First-principles data

gas-phase dissociation Ga(vinyl)3 → Ga(vinyl)2 + C2H3 | ωB97M-V//ωB97X-D3(BJ) (remark: not checked against measurements) | BDE at 0 K 3.65 eV
gas-phase dissociation AlMe(NEt2) → Al(NEt2) + CH3 | ωB97M-V//ωB97X-D3(BJ) (remark: not checked against measurements) | BDE at 0 K 1.54 eV